## a-Si3N4 surface bearing 4.3 NH2 groups and 4.3 NH groups per nm², reaction N-H* + MoCl5 → N-MoCl4* + HCl at a full inhibitor layer of 2,2,6,6-tetramethyl-3,5-heptanedione (enol) (bound by Hthd + NH2* → C11H19O2* + NH3; 1.7 per nm²), at a gas pressure of 10 Pa, in a 1.16 nm² simulation cell
transition-state theory on rev-vdW-DF2//r²SCAN+rVV10 results
remark: not checked against measurements; a higher saddle may lie on the way; from a constrained structure, not a true saddle; its edge-sharing tetrahedra may be unusually reactive; one patch of a glass that a learned potential made; the slab has a lower form; with estimated vibrations
log10 of the reactive sticking probability at 400 °C: -15.3